Calculated properties

Co2Ga2In3Zr4 in P2/m, No. 10 by DFT-r2SCAN → net magnetization 0.00 Bohr magnetons per atom